DFT results

Formula  Symmetry  Theory  Result
InSnTe3  C2/m, #12  r²SCAN+rVV10  field gradient Vzz (In) 11.6 ×10²¹ V/m²; field gradient's asymmetry (In) 0.06; quadrupole coupling size (In) 217 MHz; highest NQR line (In) 36.2 MHz; field gradient Vzz (Sn) 5.54 ×10²¹ V/m²; field gradient's asymmetry (Sn) 0.05
Pb2ScPaS6  R3, #146  r²SCAN+rVV10  field gradient Vzz (Sc) 0.58 ×10²¹ V/m²; field gradient's asymmetry (Sc) 0.00; quadrupole coupling size (Sc) 3.09 MHz; highest NQR line (Sc) 0.662 MHz; field gradient Vzz (Pa) 5.86 ×10²¹ V/m²; field gradient's asymmetry (Pa) 0.00
filled skutterudite LaFe4P12  -  DFT (r2SCAN)  field gradient Vzz (La) 0.00 ×10²¹ V/m²; field gradient Vzz (Fe) 2.13 ×10²¹ V/m²; field gradient's asymmetry (Fe) 0.00; field gradient Vzz (P) -5.63 ×10²¹ V/m²; field gradient's asymmetry (P) 0.66
Ba2Rh2Ga3  C2/m, #12  DFT (r2SCAN)  field gradient Vzz (Ba) -17.4 ×10²¹ V/m²; field gradient's asymmetry (Ba) 0.36; quadrupole coupling size (Ba) 99.4 MHz; highest NQR line (Ba) 50.8 MHz; field gradient Vzz (Rh) -9.94 ×10²¹ V/m²; field gradient's asymmetry (Rh) 0.91
SrLaTi2O6  I-42m, #121  r²SCAN+U  field gradient Vzz (Sr) -4.37 ×10²¹ V/m²; field gradient's asymmetry (Sr) 0.00; quadrupole coupling size (Sr) 32.2 MHz; highest NQR line (Sr) 5.37 MHz; field gradient Vzz (La) -11.4 ×10²¹ V/m²; field gradient's asymmetry (La) 0.00
MgSb3  Pmm2, #25  r²SCAN+rVV10  field gradient Vzz (Mg) 0.78 ×10²¹ V/m²; field gradient's asymmetry (Mg) 0.54; quadrupole coupling size (Mg) 3.74 MHz; highest NQR line (Mg) 1.07 MHz
Sc4Pt2In  P63/mmc, #194  DFT (r2SCAN)  field gradient Vzz (In) 20.1 ×10²¹ V/m²; field gradient's asymmetry (In) 0.00; quadrupole coupling size (In) 374 MHz; highest NQR line (In) 62.4 MHz
MgCuAg2  I-4m2, #119  DFT (r2SCAN)  field gradient Vzz (Mg) 0.13 ×10²¹ V/m²; field gradient's asymmetry (Mg) 0.00; quadrupole coupling size (Mg) 0.624 MHz; highest NQR line (Mg) 0.187 MHz; field gradient Vzz (Cu) 0.99 ×10²¹ V/m²; field gradient's asymmetry (Cu) 0.00
Zr2PS2  R-3m, #166  r²SCAN+rVV10  field gradient Vzz (Zr) -0.31 ×10²¹ V/m²; field gradient's asymmetry (Zr) 0.00; quadrupole coupling size (Zr) 1.31 MHz; highest NQR line (Zr) 0.394 MHz; field gradient Vzz (P) -1.36 ×10²¹ V/m²; field gradient's asymmetry (P) 0.00
ZnRhF6  R-3  DFT (r2SCAN)  field gradient Vzz (F) 18.2 ×10²¹ V/m²; field gradient's asymmetry (F) 0.12
Ra2RuF8  C2/m, #12  DFT (r2SCAN)  field gradient Vzz (Ra) 28.9 ×10²¹ V/m²; field gradient's asymmetry (Ra) 0.29; field gradient Vzz (Ru) 16.8 ×10²¹ V/m²; field gradient's asymmetry (Ru) 0.03; quadrupole coupling size (Ru) 187 MHz; highest NQR line (Ru) 55.9 MHz
cesium tetrachloropalladate(II)  P4/mmm, #123  r²SCAN+rVV10  field gradient Vzz (Cs) 4.77 ×10²¹ V/m²; field gradient's asymmetry (Cs) 0.71; quadrupole coupling size (Cs) 0.396 MHz; highest NQR line (Cs) 0.080 MHz; field gradient Vzz (Cl) 18.0 ×10²¹ V/m²; field gradient's asymmetry (Cl) 0.18
Ca6PtAg  Amm2, #38  DFT (r2SCAN)  field gradient Vzz (Ag) 3.43 ×10²¹ V/m²; field gradient's asymmetry (Ag) 0.33
Ca3Zn2Si3  Cmcm, #63  DFT (r2SCAN)  field gradient Vzz (Zn) 8.15 ×10²¹ V/m²; field gradient's asymmetry (Zn) 0.07; quadrupole coupling size (Zn) 24.0 MHz; highest NQR line (Zn) 7.20 MHz
CrTa3S6  P6322, #182  DFT (r2SCAN)  field gradient Vzz (Cr) -2.07 ×10²¹ V/m²; field gradient's asymmetry (Cr) 0.00; quadrupole coupling size (Cr) 7.51 MHz; highest NQR line (Cr) 3.76 MHz; field gradient Vzz (S) 3.70 ×10²¹ V/m²; field gradient's asymmetry (S) 0.14
SrGeOS  Pbcm, #57  DFT (r2SCAN)  field gradient Vzz (Sr) 5.67 ×10²¹ V/m²; field gradient's asymmetry (Sr) 0.65; quadrupole coupling size (Sr) 41.8 MHz; highest NQR line (Sr) 6.72 MHz; field gradient Vzz (Ge) -15.7 ×10²¹ V/m²; field gradient's asymmetry (Ge) 0.10
Ca2Au3Ga  Fmmm  DFT (r2SCAN)  field gradient Vzz (Ga) 15.2 ×10²¹ V/m²; field gradient's asymmetry (Ga) 0.03; quadrupole coupling size (Ga) 62.7 MHz; highest NQR line (Ga) 31.4 MHz
Ca3Ag3In  C2/m, #12  DFT (r2SCAN)  field gradient Vzz (In) -8.50 ×10²¹ V/m²; field gradient's asymmetry (In) 0.99; quadrupole coupling size (In) 159 MHz; highest NQR line (In) 24.2 MHz
C11H11N3O  P-1, #2  r²SCAN+rVV10  field gradient Vzz (O) -14.0 ×10²¹ V/m²; field gradient's asymmetry (O) 0.42; quadrupole coupling size (O) 8.66 MHz; highest NQR line (O) 2.52 MHz
ScNi4B  P6/mmm, #191  DFT (r2SCAN)  field gradient Vzz (B) -0.73 ×10²¹ V/m²; field gradient's asymmetry (B) 0.00; quadrupole coupling size (B) 0.713 MHz; highest NQR line (B) 0.357 MHz
MnPd5Cu6  Immm, #71  DFT (r2SCAN)  field gradient Vzz (Mn) 2.88 ×10²¹ V/m²; field gradient's asymmetry (Mn) 0.32; quadrupole coupling size (Mn) 23.0 MHz; highest NQR line (Mn) 6.76 MHz
C17H14ClNO5  P-1, #2  r²SCAN+rVV10  field gradient Vzz (N) -6.17 ×10²¹ V/m²; field gradient's asymmetry (N) 0.24; quadrupole coupling size (N) 3.05 MHz; highest NQR line (N) 2.47 MHz; field gradient Vzz (Cl) 34.2 ×10²¹ V/m²; field gradient's asymmetry (Cl) 0.13
Pd2AsO6  P42/mnm, #136  DFT (r2SCAN)  field gradient Vzz (As) -2.44 ×10²¹ V/m²; field gradient's asymmetry (As) 0.19; quadrupole coupling size (As) 18.4 MHz; highest NQR line (As) 9.25 MHz
TiNbAuZn  Pmmm, #47  DFT (r2SCAN)  field gradient Vzz (Ti) 3.54 ×10²¹ V/m²; field gradient's asymmetry (Ti) 0.11; quadrupole coupling size (Ti) 21.1 MHz; highest NQR line (Ti) 4.52 MHz; field gradient Vzz (Nb) 3.93 ×10²¹ V/m²; field gradient's asymmetry (Nb) 0.28
C15H13ClN4O2  P-1, #2  r²SCAN+rVV10  field gradient Vzz (Cl) 34.9 ×10²¹ V/m²; field gradient's asymmetry (Cl) 0.16; quadrupole coupling size (Cl) 69.0 MHz; highest NQR line (Cl) 34.6 MHz
Na6PdAu2  R-3m, #166  DFT (r2SCAN)  field gradient Vzz (Pd) -4.27 ×10²¹ V/m²; field gradient's asymmetry (Pd) 0.00; quadrupole coupling size (Pd) 68.2 MHz; highest NQR line (Pd) 20.5 MHz
Sc2Ru6BC  Fm-3m, #225  DFT (r2SCAN)  field gradient Vzz (C) 0.00 ×10²¹ V/m²
C7H12ClO6P  P-1, #2  r²SCAN+rVV10  field gradient Vzz (P) 2.34 ×10²¹ V/m²; field gradient's asymmetry (P) 0.90; field gradient Vzz (Cl) 36.5 ×10²¹ V/m²; field gradient's asymmetry (Cl) 0.06; quadrupole coupling size (Cl) 72.2 MHz; highest NQR line (Cl) 36.1 MHz
gadolinium pyrogermanate  P41212, #92  DFT (r2SCAN)  field gradient Vzz (Gd) 13.9 ×10²¹ V/m²; field gradient's asymmetry (Gd) 0.96; quadrupole coupling size (Gd) 427 MHz; highest NQR line (Gd) 244 MHz; field gradient Vzz (Ge) -7.99 ×10²¹ V/m²; field gradient's asymmetry (Ge) 0.58
LiBiUS4  Imma, #74  r²SCAN+rVV10  field gradient Vzz (Li) 0.00 ×10²¹ V/m²; field gradient Vzz (Bi) -9.39 ×10²¹ V/m²; field gradient's asymmetry (Bi) 0.66; quadrupole coupling size (Bi) 95.8 MHz; highest NQR line (Bi) 15.4 MHz
pyrochlore gadolinium ruthenate  -  DFT (r2SCAN)  field gradient Vzz (Gd) -23.9 ×10²¹ V/m²; field gradient's asymmetry (Gd) 0.07; quadrupole coupling size (Gd) 733 MHz; highest NQR line (Gd) 367 MHz; field gradient Vzz (Ru) -16.4 ×10²¹ V/m²; field gradient's asymmetry (Ru) 0.07
Ca4InO5  I4/m, #87  DFT (r2SCAN)  field gradient Vzz (Ca) 1.09 ×10²¹ V/m²; field gradient's asymmetry (Ca) 0.00; quadrupole coupling size (Ca) 1.07 MHz; highest NQR line (Ca) 0.230 MHz; field gradient Vzz (In) -3.23 ×10²¹ V/m²; field gradient's asymmetry (In) 0.00